* tetragonal Zn₉Ir₂Sr in I4₁/amd: r2SCAN permittivity at 633 nm (ε1) -7.5, permittivity at 633 nm (ε2) 16
* monoclinic Zn₃ScY in C2/m: r2SCAN permittivity at 633 nm (ε1) -8.9, permittivity at 633 nm (ε2) 18